DFT results

- Ca3Ga3Ge2Pd (P-62m), +2% biaxial strain in the (0001) plane: DFT (r2SCAN) computed band gap Eg 0.00 eV